According to r2SCAN+D4, Cu2SbPS8 in C2 has a conduction-band effective mass of 0.98 mₑ. At the PBEsol level, Sn4Cd2Se5Te in P3m1 (constrained to the Pb2Sn4Se5Te lattice) shows a DOS near EF (about ±0.4 eV) of 0.112 states/eV per atom. At the r²SCAN level, VWMo2Si8 in P4/mmm shows a formation energy from the elements of -0.41 eV/atom. At the PBEsol level, HgCu2LaSi in I4mm shows a lowest q = 0 optical phonon frequency ν_opt (minus sign if imaginary) of 32.68 cm^-1. According to r²SCAN, Ca2Hf3ZrIr4 in C222 has a volume per atom of 22.1 Å3/atom. At the PBEsol level, Zn2RuY3 in P4/mmm shows a lowest q = 0 optical phonon frequency ν_opt (minus sign if imaginary) of 72.95 cm^-1. According to LDA, BiAgOSe in P4/nmm has a formation energy from the elements of -0.64 eV/atom. At the LDA level, NiAs-type magnesium selenide (remark: doubtful: it includes the strain energy of another functional's geometry) shows a total energy per atom referenced to the wurtzite (B4) structure of -40.03 meV/atom.